First-principles data

amorphous Ti36Si24O40, melt-quenched | r2SCAN on PBEsol geometries (remark: its elements have begun to separate, so it may depend on the cell's size; a learned potential made the glass) | density of states at the Fermi energy N(EF): 0.42 states/(eV atom)
formation of IrH(SiHCl₂)Cl₃ from IrCl₃ and SiH₂Cl₂ by gas-phase oxidative addition | r2SCAN-D4//ωB97X-D3(BJ) (remark: the same calculation in ωB97M-V missed its lab check on activation energies; strong spin-orbit coupling is left out) | enthalpy of the transition state at 298 K relative to the separated reactants for step 2 of 2 on the triplet pathway: -83.1 kJ/mol
interstitial H in amorphous Ga-Zn oxide (Ga:Zn = 1:5), 150-atom sample no. 2 | HSE06 (relaxed in HSE06) (remark: a learned potential made the glass; not checked against measurements; the RPA puts such levels lower in energy) | (+1/-1) transition level below the conduction band minimum (most stable site for each charge state, hydride only for charge -1): -0.51 eV | E_CBM − ε(+1/-1), each charge state in its own ground-state site: -0.51 eV
Si–O bond scission by water in the aqueous phase for silicon oxynitride modeled as the Si(NH₂)₂(OH)-OSiH₃ cluster, 3 further explicit waters, in pure water, a second alternative to the lowest path found, associative path | ωB97M-V/SMD//B3LYP-D4 (remark: this method missed its lab check) | ΔG‡(25 °C, largest rise from reactants or any earlier minimum): 66.9 kJ/mol
Ni adatom, S side, on free-standing monolayer Janus 2H-WSSe | dielectric-dependent range-separated hybrid r2SCAN (remark: such values missed their lab check) | (+1/0) thermodynamic transition level above the valence band edge: 0.68 eV | (+1/0) thermodynamic transition level below the conduction band edge: 2.08 eV | vacuum-referenced (+1/0) charge transition level: -5.44 eV
acetic acid adsorbed on Ge(111), with one Cl on each top Ge atom, not dissociated, surface concentration 0.80E14 cm-2 | r2SCAN+rVV10 (remark: not checked against measurements) | adsorption energy, defined as E(adsorbate/surface) − E(surface) − E(free adsorbate): -0.25 eV
Si–O bond cleavage in SiF₃-OSiF₃ (a cluster model of SiO₂) by HF₂⁻ in aqueous solution, 3 added explicit waters, c(etchant) = 1 mol/L, along the associative path | PBE0-D3(BJ)/SMD//B3LYP-D4 (remark: this method missed its lab check; no saddle was found, so a constrained structure stands in for it) | G(TS1) − G(separated reactants) for Si–F formation at 25 °C: 30.2 kJ/mol
zinc blende AlAs (F4̄3m), Be-Te pair (Be_Al–Te_As), ground-state configuration in each charge state | DD-r2SCAN (remark: not checked against measurements) | minimum principal component of the elastic dipole tensor for q = 0 (positive = expansive): -0.2 eV | middle principal value of the elastic dipole tensor Pij at q = 0 (positive = expands the crystal): -0.2 eV | maximum eigenvalue of the elastic dipole tensor Pij for q = 0 (positive = expansive): 0.4 eV
a-Si₃N₄ surface (4.3 NH₂ nm⁻², 4.3 NH nm⁻²), gain peak (mostly the antisymmetric N-H stretch of weakly hydrogen-bonded NH2 bonded to Hf and Si) in the infrared difference spectrum (after less before, reacting groups only, field normal to the surface, 20 cm-1 line width) of the step N-H* + HfCl4 → N-HfCl3* + HCl, cell covering 1.2 square nanometres | r2SCAN+rVV10 (remark: such values missed their lab check in r2SCAN+rVV10; one small patch, and a learned potential made the glass; the product may have lower forms) | harmonic frequency ω: 3533 cm-1
adsorbed Ag monomer on compressively strained Rh(111) (1.5%, biaxial) | transition-state theory on PBEsol (remark: not checked against measurements) | hop frequency per pathway in the easiest direction at 25 °C: 4.7e+10 s⁻¹
α-quartz SiO₂ (P3₂21), C-F pair (C_O–F_O), total magnetic moment 1 μB for q = +2 and 0 μB for q = +1, metastable configuration at q = +1 | DD-r2SCAN (remark: one charge is never the lowest (negative U); a lower electronic state was found; the pair isn't bound at some charges) | (+2/+1) thermodynamic transition level above the valence band edge: 4.35 eV | (+2/+1) thermodynamic transition level below the conduction band edge: 6.23 eV
SiO₂ film on the Si(001) substrate, B on Si's site with added H (charge 0; 3.5 Å into the Si from the interface; nearest its centre are B at 0.7 Å, H at 0.7 Å and Si at 2.3 Å) in a stack | PBEsol on HSE06 geometries (remark: atoms' shifts narrowly missed their lab check; one small model of the interface) | mean defect-induced chemical shift of the silicon 2p binding energy (initial state, 3 atoms, lower-valued of 2 environments at 2.3 Å from the defect centre): -0.09 eV | defect-induced ΔEB(Si 2p) (initial state, one atom 2.3 Å from the defect center, higher of 2 distinct values there): 0.63 eV | initial-state contribution to the defect-induced Si 2p binding-energy shift of an atom 3.5 Å from the defect's center: 0.11 eV | initial-state contribution to the defect-induced O 1s binding-energy shift of an atom 3.6 Å from the defect's center: 0.07 eV | initial-state Si 2p BE shift due to the defect for the atom with the lower of 2 distinct values 3.7 Å from its center: -0.04 eV | defect-induced ΔEB(Si 2p) (initial state, one atom 3.7 Å from the defect center, higher of 2 distinct values there): 0.08 eV